free-standing (111) slab of polar orthorhombic (Pca21) ZrO2 with 5 cation layers, polarization axis c, lattice free to relax in plane, areas based on the as-cleaved geometry, adsorbate-free by r2SCAN+rVV10 (remark: not checked against measurements) → effective coordination number (ECN) in cation layer 1, counting from the positively polarised face 5.5, effective coordination number (ECN) in cation layer 2, counting from the positively polarised face 6.7, effective coordination number (ECN) in cation layer 3, counting from the positively polarised face 6.6, effective coordination number (ECN) in cation layer 4, counting from the positively polarised face 6.6, effective coordination number (ECN) in cation layer 5, counting from the positively polarised face 5.6